First-principles data

With DFT (r2SCAN), we obtain for Si-site P at the (011) twin boundary in NiSi (MnP structure type) (solute on the Si site 2.0 Å away from the interface plane, boundary area of 0.66 nm² per solute atom) (remark: not checked against measurements) a segregation energy relative to a substitutional site in bulk NiSi (negative = favorable segregation) of -0.11 eV.